DFT results

With r²SCAN-D4//ωB97X-D3(BJ), we obtain for the gas-phase dissociation MoMeF2 → MoF2 + CH3 (remark: not checked against measurements) a bond cleavage energy at 0 K of 2.51 eV.